Calculated properties

When a vanadium-for-gallium substitution in InGaZnO₄ (IGZO) in P2/m, No. 10 (with its cations ordered, in its lowest form at each charge) is calculated with DD-r²SCAN (remark: the supercell may bias an open shell's anisotropy; not checked against measurements), the linear strain dependence of the formation energy under in-plane biaxial tension on (001), defect charge +1, Fermi level pinned at the valence band edge is 78 meV/% and the strain coefficient of the formation energy for uniaxial stress along [100], tension positive, charge state q = +1, E_F = VBM is 12 meV/%.